| formula | space group | case | theory | remark | result |
|---|---|---|---|---|---|
| LaYTl₂Te₃S | Pm, #6 | - | TPSS | doubtful: it includes the strain energy of another functional's geometry | formation energy -1.22 eV/atom |
| HfGe₂ | Cmcm, #63 | uniaxially strained by +2% along [001] | DFT-r2SCAN | - | longest distance from Ge to its first shell of neighbours 2.878 Å; mean transverse strain -0.573 % |
| NiPdSi4 | P4/mmm | - | DFT (LDA) | doubtful | density of states within about 0.4 eV of the Fermi level 0.304 states/eV per atom |
| LiAgGa₂Te₄ | I4̄, #82 | uniaxially strained by +2.4% along [110] | DFT-HSE06 | - | lattice constant c 11.82 Å; density 5.176 g/cm³; mean distance to the nearest neighbour 2.673 Å; shortest distance from Li to its first shell of neighbours 2.762 Å; longest distance from Li to its first shell of neighbours 2.784 Å; mean transverse strain -0.724 % |
| InGaAlSb₃ | Imm2, #44 | - | DD-r2SCANH | - | calculated smallest direct gap 0.891 eV |
| TiNbWN3 | P-6 | - | MACE-MPA-0 (machine-learned potential) | - | volume 10.1 Å³/atom |
| CsRbCaH4 | I4mm | - | DFT-PBEsol | - | calculated smallest direct gap 2.890 eV |
| SnPbBe₂SeTe₃ | Pm, #6 | - | r2SCAN50+SOC | - | calculated band gap 2.06 eV |
| InAl2As3 | Imm2 | at 2 GPa | DFT-r2SCAN | - | longest distance from As to its first shell of neighbours 2.621 Å; change in volume -2.665 % |
| Ca₃VO₄ | Cmmm, #65 | - | HISS | not the ground state | highest zone-centre vibration of the computed cell 535.7 cm⁻¹; largest spin moment on one atom 2.515 μB |
| MgCd₂Zn₃Se₆ | Cm, #8 | - | TASK | - | calculated band gap 2.51 eV |
| Cs₂CaCd₂S₄ | C2/m, #12 | uniaxially strained by +1.2% along [100] | DFT-PBEsol | without LO-TO splitting | highest zone-center phonon frequency 291 cm-1 |
| Al₃Ga₂N₄As | R3m, #160 | - | SevenNet-l3i5 (machine-learned potential) | doubtful: it relaxed to a cell whose proportions differ from the given one's by over 8% | elastic constant C44 27.58 GPa; Poisson's ratio (Hill average) 0.333; longitudinal speed of sound in a polycrystal 6.333 km/s; transverse speed of sound in a polycrystal 3.170 km/s; elastic Debye temperature 456.2 K |
| K₂TlBiI₄Br₂ | P1, #1 | - | DFT-r2SCAN | without LO-TO splitting | highest zone-center phonon frequency 129 cm-1 |
| Ru₂Cu₂Co | Immm, #71 | - | DFT-r2SCAN | without LO-TO splitting | highest zone-center phonon frequency 235 cm-1 |
| VIrGe | F-43m | - | DFT-r2SCAN | - | bulk modulus 206 GPa |
| CoPdAg₂In | P3m1, #156 | +0.8% (0001) biaxial strain | DFT-r2SCAN | - | calculated band gap 0.00 eV |
| tetragonal perovskite SrHfO₃ | - | +3% (001) biaxial strain | PET-OMAD-S+D3(BJ) (machine-learned potential) | - | energy relative to the unstrained cell 22.00 meV/atom; mean in-plane stress, positive in tension 8.546 GPa |
| 1T-VSe₂ | - | (0001) in-plane biaxial strain of +1.6%, no out-of-plane cell relaxation | DFT (LDA) | - | net magnetic moment 0.17 μB/atom |
| BaZnS₂O₈ | R3̄, #148 | - | r2SCAN+D4 | - | volume 12.5 Å³/atom |
| HfV3N4 | I4/mmm | - | MACE-MPA-0 (machine-learned potential) | - | formation energy -1.17 eV/atom |
| CsZn₄P₂As | P4/mmm, #123 | - | DFT-HSE06 | - | density 4.884 g/cm³; mean distance to the nearest neighbour 2.617 Å; lattice constant a 4.132 Å; lattice constant c 10.58 Å; mean distance from the Cs site to its 20 nearest neighbours 4.001 Å |
| MgCuAl | Cmcm, #63 | - | DFT-PBEsol | - | formation energy -0.14 eV/atom |
| ordered Sn₀.₁Ge₀.₉ | I4̄m2, #119 | - | DFT-PBEsol | - | bulk modulus 63 GPa |